DFT results

HSE run on cubic cadmium telluride, Na-for-Cd substitution, lowest-energy configuration for each charge state (remark: not checked against measurements) finished: formation energy change ΔE_form at the VBM for defect charge -1 and a -1.5% hydrostatic change in cell volume = 27 meV, formation energy change ΔE_form at the VBM for defect charge -1 and a +1.5% hydrostatic change in cell volume = -30 meV, formation enthalpy change of the defect in charge state -1 with -2% equibiaxial strain in the (001) plane, Fermi energy at the valence-band edge = -39 meV, formation enthalpy change of the defect in charge state -1 with +2% equibiaxial strain in the (001) plane, Fermi energy at the valence-band edge = -128 meV, formation energy relative to the unstrained crystal at -1% strain under [110] uniaxial stress, charge -1, Fermi energy at the valence band edge = -35 meV, formation energy relative to the unstrained crystal at +1% strain under [110] uniaxial stress, charge -1, Fermi energy at the valence band edge = -32 meV
r²SCAN run on interstitial Cl in non-crystalline In-Ga oxide of metal ratio In:Ga = 1:1 (remark: a learned potential made the glass; not checked against measurements; a lower hop is often missed; one hop doesn't show how mobile it is) finished: σ over sites of the minimum single-hop migration barrier, Cl at q = -1 = 0.69 eV
HSE run on beta-gallium(III) oxide (No. 12), Ca-for-Ga substitution adjacent to a Fe-for-Ga substitution, lowest-energy configuration for each charge state (remark: the supercell may bias an open shell's anisotropy; not checked against measurements) finished: formation energy change ΔE_form at the VBM for defect charge -1 and a -1.5% hydrostatic change in cell volume = 250 meV, formation energy change ΔE_form at the VBM for defect charge -1 and a +1.5% hydrostatic change in cell volume = -248 meV, formation enthalpy change of the defect in charge state -1 with -2% equibiaxial strain in the (001) plane, Fermi energy at the valence-band edge = 485 meV, formation enthalpy change of the defect in charge state -1 with +2% equibiaxial strain in the (001) plane, Fermi energy at the valence-band edge = -614 meV, formation energy relative to the unstrained crystal at -1% strain under [100] uniaxial stress, charge -1, Fermi energy at the valence band edge = 60 meV, formation energy relative to the unstrained crystal at +1% strain under [100] uniaxial stress, charge -1, Fermi energy at the valence band edge = -61 meV
PBEsol on HSE06 geometries run on baddeleyite (zirconium dioxide), Zn-for-Zr substitution, charge -1, spin 1/2, about C1 symmetry, nucleus: Zr with 7 O at 2.06 to 2.28 Å, 2.13 Å from the atom with the most spin (remark: this charge is never the stable one) finished: ⁹¹Zr quadrupole coupling constant CQ = 17.4 MHz, spin-up minus spin-down electron count in the atom's Voronoi cell = -0.008 electrons